Computed values

1. CaMgIn5 (space group P4/mmm, tetragonal): DFT-r2SCAN imaginary part of the dielectric constant due to interband transitions at 3 eV 7.6, imaginary part of the dielectric constant due to interband transitions at 5 eV 3.3
2. Sr4FeOsO8 (space group Cmmm, orthorhombic): r2SCAN+U electron DOS mass mde 5.8 m_0, effective density of states in the conduction band at 300 K 3.5e+20 cm⁻³, separation between the lowest conduction band and the next one of the same spin 0.19 eV, effective hole mass 2.2 m_0, hole DOS mass mdh 4.0 m_0, 300 K effective density of valence-band states NV 2e+20 cm⁻³
3. Sr3ZnO4 (space group Cmmm, orthorhombic): DFT-HSE06 computed min. direct gap 3.51 eV, computed electronic band gap Eg with SOC included 3.49 eV
4. Ba4SrAg5 (space group P4/mmm, tetragonal): DFT-r2SCAN DOS at EF 0.89 per eV per atom
5. TlY(CO3)2 (space group C2/c): DFT-r2SCAN number of electrons in occupied 2p states per C atom 1.4, carbon 2p band centre (filled states only, valence band top at zero) -6.17 eV, number of electrons in occupied 2p states per O atom 4.7, oxygen 2p band centre (filled states only, valence band top at zero) -3.28 eV
6. C2H6O2S (space group Cmcm): r2SCAN+rVV10 E_hull 149 meV per atom, cohesive energy Ec 3.96 eV atom⁻¹, mass density 1.59 g/cm3
7. BaMg2Au4Al (space group R-3m): DFT-r2SCAN closest Au–Al contact distance 2.68 Å, closest Mg–Au contact distance 2.71 Å, closest Ba–Au contact distance 3.44 Å
8. LaYGa2Al2 (space group P-3m1): DFT-r2SCAN absorption cross section per particle volume (C_abs/V) for a small sphere immersed in water, 400 to 700 nm 14 μm²/μm³, absorption cross section per particle volume (C_abs/V) for a small sphere immersed in water, 700 to 1350 nm 6.1 μm²/μm³
9. CrCoAs2 (space group Pmn2_1, orthorhombic): DFT-r2SCAN DOS at EF 0.39 per eV per atom
10. Ba4Ru2WO12 (space group R3m, rhombohedral): DFT-HSE06 computed min. direct gap 1.84 eV
11. Y2Rh5InB2 (space group P4/mbm, tetragonal): DFT-r2SCAN ΔHf -0.85 eV atom⁻¹
12. La6Ge2BiSe3 (space group C2/m, monoclinic): r2SCAN+rVV10 N_5d(EF) of La in states/(eV·La atom) 0.34, N_4f(EF) of La in states/(eV·La atom) 0.045, N_4s(EF) of Ge in states/(eV·Ge atom) 0.001, N_4p(EF) of Ge in states/(eV·Ge atom) 0.10, N_6s(EF) of Bi in states/(eV·Bi atom) 0.001, N_6p(EF) of Bi in states/(eV·Bi atom) 0.075
13. Ba4SbAsI2 (space group P2/m): r2SCAN+rVV10 ⟨q_Bader⟩(Ba) 1.35 e, ⟨q_Bader⟩(Sb) -1.84 e, ⟨q_Bader⟩(As) -1.89 e, ⟨q_Bader⟩(I) -0.83 e
14. LiSmSn (space group P63mc): DFT-r2SCAN G 44.4 GPa, elastic modulus 105 GPa, ν 0.18, mass density 6.27 g/cm3, bulk modulus of elasticity 54.5 GPa, universal elastic anisotropy index 0.10
15. Ba2Pt4AgBi3 (space group P-4m2, tetragonal): r2SCAN+rVV10 number of electrons in occupied 6s states per Bi atom 1.8, occupied Bi 6s band center relative to the Fermi level -11.38 eV, number of electrons in occupied 6p states per Bi atom 3.6, occupied Bi 6p band center relative to the Fermi level -3.49 eV
16. Cu2AgAu2Zn2 (space group C2/m, monoclinic): DFT-r2SCAN CIELAB lightness L* 89, colour parameter a* 2, b* (CIELAB color) 17, colour coordinate C* (CIELAB) 17